Computed values

compound & case & functional & remark & result \\
\hline
the aqueous cleavage of the Si-Si bond of Si(OH)-Si at a corner of a ten-atom cage cut from silicon and capped with H, as on a (111) face (a cluster model of silicon) by acid hydrolysis with H3O⁺ & 3 further explicit waters, etchant at 1 mol/L, direct path with no adduct & r2SCAN-D4/SMD//B3LYP-D4 & this method missed its lab check; the change with temperature is unreliable; probably too high, as the hydronium must stay beside the bond & log10 of the per-bond transition state theory rate in s⁻¹ at 80 °C in 1 M etchant -11.5; log10 of the per-bond transition state theory rate in s⁻¹ at 160 °C in 1 M etchant -9.1 \\
Ge-Si oxidation in Ge(OH)3-SiH3 (cluster model for SiGe) by peroxyethanoic acid with added HF, aqueous & stepwise oxidation by 1 molar preassociated etchant with 3 added explicit waters & ωB97M-V/C-PCM//B3LYP-D4 & this method missed its lab check; the change with temperature is unreliable; ωB97M-V's barriers for Ge and SiGe are far above those from measured etch rates & decadic logarithm of the Eyring–Polanyi rate per bond in s⁻¹ at 80 °C with the pre-formed etchant complex at 1 mol dm⁻³ 0.9 \\
aqueous cleavage of the Ge-Ge bond of Ge(OGeH3)(GeH3)2-GeH3 (a cluster model of germanium under its native oxide) by water & associative route in pure H₂O, 3 explicit waters in addition to the reactants & LC-ωPBE-D3(BJ)/SMD//B3LYP-D4 & this method missed its lab check; the change with temperature is unreliable; ωB97M-V's barriers for Ge and SiGe are far above those from measured etch rates & log₁₀(k_TST/s⁻¹) per bond (pure H₂O, 80 °C) -11.7; log₁₀(k_TST/s⁻¹) per bond (pure H₂O, 160 °C) -8.8 \\
the aqueous cleavage of the Al-O bond of AlCl2(H2O)-OAl(OH)2(H2O) (a cluster model of Al2O3) by HF2⁻ & 3 further explicit waters, etchant at 1 mol/L, a path on which the metal first binds the new group & ωB97M-V/C-PCM//B3LYP-D4 & this method missed its lab check; the change with temperature is unreliable; the metal has fewer neighbors than in many solids, so may react far more easily than its film; the metal may hold too few waters; ωB97M-V's barriers on metals are below measured ones; forms with a further bridge, which can be much lower, were left out & log10 of the per-bond transition state theory rate in s⁻¹ at 80 °C in 1 M etchant 6.6 \\
aqueous cleavage of the Si-O bond of Si(CH2Cl)(CH3)2-OSiH3 (a cluster model of a silylated oxide or low-k film) by water (helped by H3PO4) & reactants plus 3 explicit H2O, etchant conc. 1 M, direct non-adduct route & PBE0-D3(BJ)/SMD//B3LYP-D4 & this method missed its lab check; the change with temperature is unreliable & log10 of the per-bond transition state theory rate in s⁻¹ at 80 °C in 1 M etchant -4.3; log10 of the per-bond transition state theory rate in s⁻¹ at 160 °C in 1 M etchant -2.9 \\
the aqueous cleavage of the Si-O bond of Si(OH)3-OH by H3PO4 & 1 further explicit water, etchant at 1 mol/L, associative path & ωB97M-V/C-PCM//B3LYP-D4 & this method missed its lab check; the change with temperature is unreliable & log10 of the per-bond transition state theory rate in s⁻¹ at 80 °C in 1 M etchant 3.0; log10 of the per-bond transition state theory rate in s⁻¹ at 160 °C in 1 M etchant 2.9 \\
HF2⁻ attack on a Sc(OH)F(H2O)-OSc(OH)2(H2O) cluster representing Sc2O3 with Sc–O bond rupture in aqueous medium & plus 3 explicit H2O, etchant conc. 1 M, route beginning with attachment of the incoming group to the metal & LC-ωPBE-D3(BJ)/SMD//B3LYP-D4 & this method missed its lab check; the change with temperature is unreliable; the metal has fewer neighbors than in many solids, so may react far more easily than its film; the metal may hold too few waters; ωB97M-V's barriers on metals are below measured ones; forms with a further bridge, which can be much lower, were left out & log10 of the per-bond transition state theory rate in s⁻¹ at 80 °C in 1 M etchant 5.5 \\
aqueous cleavage of the In-O bond of In(OH)2(H2O)-OZn(OH)(H2O)2 (a cluster model of an oxide of In, Ga, Zn or Sn, such as IGZO or ITO) by oxalic acid & plus 3 explicit H2O, etchant conc. 1 M, route beginning with attachment of the incoming group to the metal & r2SCAN-D4/SMD//B3LYP-D4 & this method missed its lab check; the metal has fewer neighbors than in many solids, so may react far more easily than its film; the metal may hold too few waters; ωB97M-V's barriers on metals are below measured ones; forms with a further bridge, which can be much lower, were left out & log10 of the per-bond transition state theory rate in s⁻¹ at 25 °C in 1 M etchant 5.1 \\
the aqueous cleavage of the Si-O bond of Si(OSiH3)(OH)F-OSiH3 (a cluster model of SiO2) by H3PO4 with H3O⁺ & 3 further explicit waters, etchant at 1 mol/L, its parts already together, associative path & PBE0-D3(BJ)/SMD//B3LYP-D4 & this method missed its lab check; the change with temperature is unreliable & decadic logarithm of the Eyring–Polanyi rate per bond in s⁻¹ at 80 °C with the pre-formed etchant complex at 1 mol dm⁻³ 0.9; decadic logarithm of the Eyring–Polanyi rate per bond in s⁻¹ at 160 °C with the pre-formed etchant complex at 1 mol dm⁻³ 0.9 \\
aqueous oxidation of the Si-H bond of Si-H on the dimer of a nine-atom cage cut from Si(100) and capped with H (a cluster model of silicon) by H2O2 with HCl & 3 more explicit waters, c(etchant) = 1 mol/L, etchant preassembled, oxidation in one step & ωB97M-V/C-PCM//B3LYP-D4 & this method missed its lab check; the change with temperature is unreliable; probably too high, as this functional overestimates saddles with a long O-O bond & decadic logarithm of the Eyring–Polanyi rate per bond in s⁻¹ at 80 °C with the pre-formed etchant complex at 1 mol dm⁻³ -8.3 \\
NH3-assisted oxidation by H2O2 in water of the Ge-Si bond in a GeH(SiH3)2-SiH3 cluster representing SiGe & stepwise oxidation by 1 molar preassociated etchant with 3 added explicit waters & LC-ωPBE-D3(BJ)/SMD//B3LYP-D4 & this method missed its lab check; the change with temperature is unreliable; ωB97M-V's barriers for Ge and SiGe are far above those from measured etch rates & decadic logarithm of the Eyring–Polanyi rate per bond in s⁻¹ at 80 °C with the pre-formed etchant complex at 1 mol dm⁻³ -4.3 \\
the aqueous cleavage of the Si-O bond of Si(OH)3-OSiH3 (a cluster model of SiO2) by acid hydrolysis with H3O⁺ & 4 further explicit waters, etchant at 1 mol/L, associative path & ωB97M-V/C-PCM//B3LYP-D4 & this method missed its lab check; the change with temperature is unreliable; probably too high, as the hydronium must stay beside the bond & log10 of the per-bond transition state theory rate in s⁻¹ at 80 °C in 1 M etchant -1.2; log10 of the per-bond transition state theory rate in s⁻¹ at 160 °C in 1 M etchant -0.6 \\
NH3-aided breaking of the Si-Si bond by H2O under aqueous conditions in silicon modeled as the cluster SiH2F-SiH3 & 3 extra explicit H2O, [etchant] = 1 M, associative pathway & ωB97M-V/C-PCM//B3LYP-D4 & this method missed its lab check; the change with temperature is unreliable & log10 of the per-bond transition state theory rate in s⁻¹ at 80 °C in 1 M etchant 4.9 \\
aqueous cleavage of the Sn-O bond of Sn(OH)3-OGa(OH)2(H2O) (a cluster model of an oxide of In, Ga, Zn or Sn, such as IGZO or ITO) by oxalic acid & plus 3 explicit H2O, etchant conc. 1 M, route beginning with attachment of the incoming group to the metal & LC-ωPBE-D3(BJ)/SMD//B3LYP-D4 & this method missed its lab check; the change with temperature is unreliable; rough, as its top isn't a saddle; the metal has fewer neighbors than in many solids, so may react far more easily than its film; the metal may hold too few waters; ωB97M-V's barriers on metals are below measured ones; forms with a further bridge, which can be much lower, were left out & log10 of the per-bond transition state theory rate in s⁻¹ at 80 °C in 1 M etchant 4.6 \\
aqueous Si–N bond cleavage in Si(NH2)F2-N(SiH3)2 (Si3N4 cluster model) by H2O with the assistance of H3PO4 & 3 extra explicit H2O, [etchant] = 1 M, associative pathway & LC-ωPBE-D3(BJ)/SMD//B3LYP-D4 & this method missed its lab check; the change with temperature is unreliable; probably overstates the barrier, as another protonated group would leave first; another of the molecules may react from a side branch more easily; ωB97M-V's Si-N barriers are far below those from measured etch rates & log10 of the per-bond transition state theory rate in s⁻¹ at 80 °C in 1 M etchant 5.0; log10 of the per-bond transition state theory rate in s⁻¹ at 160 °C in 1 M etchant 5.9 \\
HF2⁻-mediated aqueous-phase cleavage of the Si-O bond at Si(OH)2-O in the ring Si(OH)2O(SiH2O)4, standing for SiO2 & 3 extra explicit H2O, [etchant] = 1 M, associative pathway & LC-ωPBE-D3(BJ)/SMD//B3LYP-D4 & this method missed its lab check; the change with temperature is unreliable; rough, as its top isn't a saddle & log10 of the per-bond transition state theory rate in s⁻¹ at 80 °C in 1 M etchant 4.5 \\
aqueous cleavage of the Si-O bond of SiF-O at a corner of the cage Si4O6, whose other corners bear H (a cluster model of SiO2) by water (helped by H3PO4) & 3 extra explicit H2O, [etchant] = 1 M, associative pathway & PBE0-D3(BJ)/SMD//B3LYP-D4 & this method missed its lab check; the change with temperature is unreliable & log10 of the per-bond transition state theory rate in s⁻¹ at 80 °C in 1 M etchant 5.9; log10 of the per-bond transition state theory rate in s⁻¹ at 160 °C in 1 M etchant 5.3 \\
aqueous cleavage of the Si-Si bond of SiH-Si at a corner of a ten-atom cage cut from silicon and capped with H, as on a (111) face (a cluster model of silicon) by water (helped by NH3) & reactants plus 3 explicit H2O, etchant conc. 1 M, direct non-adduct route & ωB97M-V/C-PCM//B3LYP-D4 & this method missed its lab check; the change with temperature is unreliable & log10 of the per-bond transition state theory rate in s⁻¹ at 80 °C in 1 M etchant -2.1 \\
wet-etch reaction in which aqueous HF2⁻ breaks the Si-Si bond of silicon modeled as a Si(SiH3)F2-SiH3 cluster & no extra explicit waters, [etchant] = 1 mol/L, by an associative mechanism & PBE0-D3(BJ)/SMD//B3LYP-D4 & this method missed its lab check; the change with temperature is unreliable; with so few waters the barrier may be far off & log10 of the per-bond transition state theory rate in s⁻¹ at 80 °C in 1 M etchant 4.2 \\
OH⁻ attack on a ScF2(H2O)-OSc(OH)2(H2O) cluster representing Sc2O3 with Sc–O bond rupture in aqueous medium & 3 extra explicit H2O, [etchant] = 1 M, hydrolysis pathway & r2SCAN-D4/SMD//B3LYP-D4 & this method missed its lab check; the change with temperature is unreliable; the metal has fewer neighbors than in many solids, so may react far more easily than its film; the metal may hold too few waters; ωB97M-V's barriers on metals are below measured ones; forms with a further bridge, which can be much lower, were left out & log10 of the per-bond transition state theory rate in s⁻¹ at 80 °C in 1 M etchant 7.8 \\
the aqueous cleavage of the B-O bond of B(OH)F-OSi(OH)3 (a cluster model of borosilicate glass) by HF with H3PO4 & 3 further explicit waters, etchant at 1 mol/L, its parts already together, associative path & r2SCAN-D4/SMD//B3LYP-D4 & this method missed its lab check; the change with temperature is unreliable; rough, as its top isn't a saddle & decadic logarithm of the Eyring–Polanyi rate per bond in s⁻¹ at 80 °C with the pre-formed etchant complex at 1 mol dm⁻³ 5.6; decadic logarithm of the Eyring–Polanyi rate per bond in s⁻¹ at 160 °C with the pre-formed etchant complex at 1 mol dm⁻³ 6.4 \\
Si–C bond cleavage by HF in the low-k organosilicate cluster model Si(OH)3-CH3 in aqueous solution & 6 extra explicit H2O, [etchant] = 1 M, associative pathway & LC-ωPBE-D3(BJ)/SMD//B3LYP-D4 & this method missed its lab check; the change with temperature is unreliable & log10 of the per-bond transition state theory rate in s⁻¹ at 80 °C in 1 M etchant -14.5 \\
In-P bond breaking by H2O, with assistance from NH3, in the water-solvated In(OH)2(H2O)-PH2 cluster model of InP & 3 extra explicit H2O, [etchant] = 1 M, hydrolysis pathway & LC-ωPBE-D3(BJ)/SMD//B3LYP-D4 & this method missed its lab check; the change with temperature is unreliable; the metal has fewer neighbors than in many solids, so may react far more easily than its film; the metal may hold too few waters; ωB97M-V's barriers on metals are below measured ones & log10 of the per-bond transition state theory rate in s⁻¹ at 80 °C in 1 M etchant 0.3 \\
the aqueous cleavage of the Sn-O bond of Sn(OH)3-OZn(OH)(H2O)2 (a cluster model of an oxide of In, Ga, Zn or Sn, such as IGZO or ITO) by HF & 3 further explicit waters, etchant at 1 mol/L, a path on which the metal first binds the new group & ωB97M-V/C-PCM//B3LYP-D4 & this method missed its lab check; the change with temperature is unreliable; the metal has fewer neighbors than in many solids, so may react far more easily than its film; the metal may hold too few waters; ωB97M-V's barriers on metals are below measured ones; forms with a further bridge, which can be much lower, were left out & log10 of the per-bond transition state theory rate in s⁻¹ at 80 °C in 1 M etchant 3.8 \\